LDA run on Ti3Hf2C2N3 (I4/mmm) finished: electronic density of states near the Fermi level (within about 0.4 eV) = 0.351 states/eV per atom
PBEsol run on ZrTiNbN3 (Imm2) finished: cell volume per atom = 11 Å3/atom
vdW-DF2 run on HfTiSi2 (Pmn2_1), zirconium-on-titanium substitution (Zr_Ti), x_Zr = 12.5% finished: electronic density of states near the Fermi level (within about 0.4 eV) = 0.346 states/eV per atom
RPBE run on TiVSi2 (Immm), (100) slab, 6.8 Å thick (remark: doubtful: it includes the strain energy of another functional's geometry) finished: surface energy per unit area = 1.5 J m⁻²